Task: estimate the r2SCAN+rVV10 result for Cd4SiAs4 in P21 (no spin).
Answer: density 5.88 g/cm³ and cohesive energy 2.62 eV/atom

Task: estimate the r2SCAN meta-GGA result for rhombohedral tribasic sodium phosphate in R3c.
Answer: density 2.79 g/cm³ and cohesive energy 4.59 eV/atom
As measured, Na3PO4 (P-421c) has a cohesive energy of 3550.7 kJ/mol, or 4.6 eV per atom (298 K).

Task: estimate the r2SCAN meta-GGA result for monoclinic Si5As2 in C2/m.
Answer: density 3.10 g/cm³, energy above competing phases 35 meV/atom and cohesive energy 4.19 eV/atom

Q: What does r2SCAN meta-GGA give for orthorhombic ordered SnTe0.2S0.8 in Cmc2_1?
A: The density is 5.08 g/cm³, the energy above competing phases is 24 meV/atom and the cohesive energy is 3.46 eV/atom.

Q: What does r2SCAN+rVV10 give for rhombohedral PdBiY4Te3 in R3m?
A: The density is 6.93 g/cm³, the energy above competing phases is 126 meV/atom, the cohesive energy is 4.84 eV/atom and the states at Fermi level is 0.46 per eV per atom.

Task: estimate the r2SCAN meta-GGA result for tetragonal In2PdZnTe4 in I-42m.
Answer: density 5.93 g/cm³, energy above competing phases 99 meV/atom and cohesive energy 2.83 eV/atom

Q: What does r2SCAN meta-GGA give for monoclinic AlCu2AgGeS5 in Cc?
A: The density is 4.24 g/cm³, the energy above competing phases is 31 meV/atom and the cohesive energy is 3.87 eV/atom.

Task: estimate the r2SCAN meta-GGA result for tetragonal Ga2Co4FeV in I4_1/amd.
Answer: density 8.66 g/cm³, energy above competing phases 11 meV/atom, cohesive energy 4.50 eV/atom and states at Fermi level 0.30 per eV per atom

Q: What does rev-vdW-DF2 give for rhombohedral ammonium chloride in R3m?
A: The density is 1.27 g/cm³ and the energy above competing phases is 19 meV/atom.
Measurements on NH4Cl (sal-ammoniac, Pm-3m) find a density of 1.519 g/cm³.

Task: estimate the r2SCAN+U result for tetragonal Ni13Zn3O16 in P4/mmm.
Answer: density 6.82 g/cm³ and energy above competing phases 21 meV/atom

Task: estimate the r2SCAN meta-GGA result for cubic OsKO3 in Pm-3m.
Answer: density 7.81 g/cm³, energy above competing phases 43 meV/atom and cohesive energy 4.93 eV/atom

Task: estimate the r2SCAN+rVV10 result for orthorhombic Au2MgK2 in Immm.
Answer: density 5.87 g/cm³, energy above competing phases 98 meV/atom, cohesive energy 2.51 eV/atom and states at Fermi level 0.37 per eV per atom

Q: What does r2SCAN+U+rVV10 give for cubic PtNi6O8 in Fm-3m?
A: The density is 7.60 g/cm³ and the energy above competing phases is 21 meV/atom.

Q: What does r2SCAN+rVV10 give for trigonal HgGeTe in P3m1?
A: The density is 8.21 g/cm³, the energy above competing phases is 131 meV/atom, the cohesive energy is 2.41 eV/atom and the states at Fermi level is 0.21 per eV per atom.

Q: What does r2SCAN+U give for orthorhombic vanadium trioxide in Ibca?
A: The density is 4.78 g/cm³ and the energy above competing phases is -46 meV/atom.
Measurements on V2O3 (karelianite, R-3c) find a density of 5.0216 g/cm³ (X-ray density).

Task: estimate the r2SCAN meta-GGA result for trigonal Al3Cu2 in P-3m1.
Answer: density 4.75 g/cm³, cohesive energy 3.91 eV/atom and states at Fermi level 0.192 per eV per atom